Compound  Space group  Theory  Remark  GeSi₃–CSi₃ mixing energy (R3̄ endmembers as reference) [meV per atom]
GeCSi₆  R3  r2SCAN  doubtful: the reference from which the result counts may be unsound  140.3